r2SCAN on HSE06 geometries run on 4H-CSi, substitutional Sc impurity at the Si site neighboring a F interstitial (Sc_Si–F_i), 4H polytype, charge +1, spin 1/2, on the quasi-cubic site of Si, about Cs symmetry, nucleus: Si with 4 C at 1.87 to 1.89 Å, 1.87 Å from the atom with the most spin, mean of 2 alike (remark: the isotropic part lacks core polarization) finished: isotropic ²⁹Si hyperfine coupling a = 23.7 MHz, axial ²⁹Si hyperfine coupling b (A∥ = a + 2b) = -0.54 MHz
HSE06 hybrid DFT run on diamond cubic Si in Fd-3m, B on Si's site next to interstitial Ni, charge 0, spin 1/2, about Cs symmetry, nucleus: Si with 4 Si at 2.36 to 2.40 Å and 1 Ni at 2.77 Å, 2.77 Å from the atom with the most spin (remark: the isotropic part lacks core polarization) finished: isotropic ²⁹Si hyperfine coupling a = -25.1 MHz, axial ²⁹Si hyperfine coupling b (A∥ = a + 2b) = -2.03 MHz
HSE06 hybrid DFT run on zinc-blende SiGe in F-43m, Co on Si's site, an ordered alloy, charge -2, spin 3/2, about Td symmetry, nucleus: Si with 4 Ge at 2.40 to 2.41 Å, 5.53 Å from the atom with the most spin, mean of 6 alike (remark: the isotropic part lacks core polarization) finished: isotropic ²⁹Si hyperfine coupling a = -0.43 MHz, axial ²⁹Si hyperfine coupling b (A∥ = a + 2b) = -0.09 MHz